- Al3Ga2InN6 (Pm, #6), neutral aluminum vacancy (site 2 of 3), 24-atom cell: r2SCAN meta-GGA total magnetic moment per cell 3 μ_B, maximum spin magnetic moment on a single atom 0.595 μ_B
- SnSiO4 (C2221, #20), substitutional phosphorus impurity at the oxygen site (site 1 of 2), 12.5% P: r²SCAN+rVV10 total magnetic moment per cell 1 μ_B, maximum spin magnetic moment on a single atom 0.381 μ_B
- SnMg2SiN4 (I-4, #82), substitutional copper impurity at the magnesium site (site 1 of 2), 1 in 8: DFT (PBEsol) (remark: doubtful: the moment doesn't fit the electron count, so bands are partly filled on this k-mesh) total magnetic moment per cell 0.875 μ_B, maximum spin magnetic moment on a single atom 0.382 μ_B
- Al3P2As (P3m1), Te substituting for As, 1 in 4: HSEsol (remark: doubtful) total magnetic moment per cell 0.500 μ_B, maximum spin magnetic moment on a single atom 0.005 μ_B
- ZnMnS2 (Cm, #8), substitutional aluminum impurity at the zinc site, 1 in 8: r2SCAN meta-GGA (remark: doubtful) total magnetic moment per cell 0.187 μ_B, maximum spin magnetic moment on a single atom 4.045 μ_B
- CrKS2 (R-3m, #166), substitutional strontium impurity at the potassium site, 14.3% Sr: DFT (PBEsol) (remark: doubtful: the moment doesn't fit the electron count, so bands are partly filled on this k-mesh) total magnetic moment per cell 20.21 μ_B, maximum spin magnetic moment on a single atom 2.668 μ_B
- AlGaSc2O6 (R3, #146), neutral lithium in an interstitial position, 40-atom cell: DFT (PBEsol) (remark: doubtful) total magnetic moment per cell 0.001 μ_B, maximum spin magnetic moment on a single atom 0.000 μ_B
- AuBr (P42/ncm), Pb substituting for Au, under -1.6% of biaxial strain in the (001) plane, 1 in 16: DFT-LDA (remark: doubtful) total magnetic moment per cell 0.243 μ_B, maximum spin magnetic moment on a single atom 0.034 μ_B
- AgKTe (P4/nmm, #129), neutral antisite tellurium on the silver sublattice, 24-atom cell: revPBE (remark: doubtful) total magnetic moment per cell 0.332 μ_B, maximum spin magnetic moment on a single atom 0.070 μ_B
- HfLi2O3 (C2/m, #12), substitutional niobium impurity at the hafnium site, 16.7% Nb: vdW-DF (remark: doubtful) total magnetic moment per cell 1 μ_B, maximum spin magnetic moment on a single atom 0.702 μ_B
- 3R-MoTe2, neutral molybdenum vacancy, 36-atom cell: rVV10 (remark: doubtful: the moment doesn't fit the electron count, so bands are partly filled on this k-mesh) total magnetic moment per cell 1.714 μ_B, maximum spin magnetic moment on a single atom 0.329 μ_B
- AlBNP (P-6m2), neutral P vacancy, 48-atom cell: PBE+D3(BJ) total magnetic moment per cell 0.924 μ_B, maximum spin magnetic moment on a single atom 0.066 μ_B
- NaCl-type GdS, neutral interstitial sulfur, 32-atom cell: r2SCAN meta-GGA (remark: not the ground state; doubtful) total magnetic moment per cell 113.2 μ_B
- InGaAlP3 (P3m1), neutral Al vacancy (site 2 of 2), 36-atom cell: WC (remark: doubtful: the moment doesn't fit the electron count, so bands are partly filled on this k-mesh) total magnetic moment per cell 1.375 μ_B, maximum spin magnetic moment on a single atom 0.308 μ_B
- spinel CdCr2Se4 (Fd-3m), neutral Cr vacancy, 28-atom cell: DFT (PBEsol) total magnetic moment per cell 18 μ_B, maximum spin magnetic moment on a single atom 2.933 μ_B
- GaAlNP (P3m1), Pb substituting for Al (3-fold site), 1 in 8: HSE06 hybrid DFT (remark: doubtful) total magnetic moment per cell 1 μ_B
- W2ZnMgO8 (P2, #3), neutral tungsten vacancy (site 2 of 2), 24-atom cell: DFT (PBE) (remark: doubtful) total magnetic moment per cell 6 μ_B, maximum spin magnetic moment on a single atom 1.093 μ_B
- GaScMgO4 (Imma, #74), neutral gallium vacancy, 28-atom cell: DFT-LDA total magnetic moment per cell 3 μ_B, maximum spin magnetic moment on a single atom 0.285 μ_B
- HfTiO4 (Pmma), N substituting for O (next to 3 Hf), 12.5% N: MS2 total magnetic moment per cell 1 μ_B, maximum spin magnetic moment on a single atom 0.287 μ_B
- Cd2ZnS2Se (P3m1), neutral Cd vacancy (site 1 of 4), 36-atom cell: DFT (PBEsol) (remark: doubtful: the moment doesn't fit the electron count, so bands are partly filled on this k-mesh) total magnetic moment per cell 1.046 μ_B, maximum spin magnetic moment on a single atom 0.111 μ_B
- Ag4BrI3 (P3m1, #156), substitutional tellurium impurity at the iodine site (site 1 of 3), 1 in 12: r2SCAN meta-GGA (remark: doubtful: the moment doesn't fit the electron count, so bands are partly filled on this k-mesh) total magnetic moment per cell 0.558 μ_B, maximum spin magnetic moment on a single atom 0.111 μ_B
- SnHfS3Se (P3m1, #156), substitutional arsenic impurity at the sulfur site (site 2 of 3), 1 in 12: r²SCAN+D3(BJ) (remark: doubtful: the moment doesn't fit the electron count, so bands are partly filled on this k-mesh) total magnetic moment per cell 0.555 μ_B, maximum spin magnetic moment on a single atom 0.125 μ_B
- BiSb3Te6 (Cm, #8), neutral antimony vacancy (site 1 of 3), 30-atom cell: DFT-LDA (remark: doubtful) total magnetic moment per cell 0.001 μ_B, maximum spin magnetic moment on a single atom 0.000 μ_B
- alpha-Si3N4, substitutional carbon impurity at the nitrogen site (site 4 of 4), 1 in 16: revPBE total magnetic moment per cell 1 μ_B, maximum spin magnetic moment on a single atom 0.730 μ_B
- FePb2TaO6 (Fm-3m), Zr substituting for Fe, 1 in 4: WC total magnetic moment per cell 14 μ_B, maximum spin magnetic moment on a single atom 3.883 μ_B
- B6PN5 (P31m), neutral B vacancy (next to 3 N), 36-atom cell: r²SCAN+rVV10 total magnetic moment per cell 1 μ_B, maximum spin magnetic moment on a single atom 0.202 μ_B
- Ba2CsPI2 (P-6m2, #187), substitutional tellurium impurity at the iodine site, 1 in 8: r2SCAN meta-GGA total magnetic moment per cell 1.001 μ_B, maximum spin magnetic moment on a single atom 0.196 μ_B
- Mo2FeAgO8 (P2, #3), neutral oxygen vacancy (site 1 of 4), 24-atom cell: LDA+U (remark: not the ground state) total magnetic moment per cell 8 μ_B, maximum spin magnetic moment on a single atom 3.817 μ_B
- zincblende InSb, substitutional cadmium impurity at the indium site, 1 in 16: DFT (PBEsol) (remark: doubtful) total magnetic moment per cell 0.088 μ_B, maximum spin magnetic moment on a single atom 0.004 μ_B
- MoW3Se8 (Pmm2, #25), substitutional bismuth impurity at the selenium site (site 3 of 4), 1 in 16: PBE+D3(BJ) (remark: doubtful: the moment doesn't fit the electron count, so bands are partly filled on this k-mesh) total magnetic moment per cell 0.672 μ_B, maximum spin magnetic moment on a single atom 0.091 μ_B
- InGa3Se4 (P3m1), Sb substituting for Se (site 3 of 4), under -1% of biaxial strain in the (0001) plane, 6.25% Sb: PBE+D3(BJ) (remark: doubtful: the moment doesn't fit the electron count, so bands are partly filled on this k-mesh) total magnetic moment per cell 0.557 μ_B, maximum spin magnetic moment on a single atom 0.137 μ_B
- Fe2TiBa3O9 (P-3m1, #164), neutral oxygen vacancy (site 2 of 3), 30-atom cell: DFT (PBEsol) (remark: doubtful) total magnetic moment per cell 15.99 μ_B, maximum spin magnetic moment on a single atom 3.615 μ_B